When a shorted capacitor of monoclinic (P21/c) Hf0.5Zr0.5O2 (001) between Ti-ended TiN(111) electrodes (8 cation planes thick, ordered alloy, clamped to the polar phase's lattice, twofold axis a along the polar phase's long axis, rock-salt TiN strained to fit the film, abrupt single-domain model) is calculated with PBEsol on r²SCAN+rVV10 geometries (remark: the same calculation in HSE06 missed its lab check), the conduction band offset from the electrode Fermi level, mean of both interfaces is 0.38 eV and the ΦBp (mean of top and bottom interfaces) is 3.43 eV.

When an orthorhombic (Pca2_1) Hf0.5Zr0.5O2(001) ferroelectric capacitor with Mo(110) electrodes at zero bias (8 cation planes thick, ordered alloy, bcc Mo strained to fit the film, single domain, polarization counted from cubic fluorite, with Si in place of all the outermost cations at its top interface, polarized toward the top interface) is calculated with PBEsol on r²SCAN+rVV10 geometries (remark: the same calculation in HSE06 missed its lab check; an interface reacted), the EC − EF at the interface that the polarisation points away from is 1.29 eV, the electron Schottky barrier height with polarization pointing toward the interface is 0.68 eV, the φBp at the interface where P points from the electrode into the film is 2.73 eV and the depth of the valence-band maximum below the electrode Fermi level (P toward the interface) is 3.34 eV.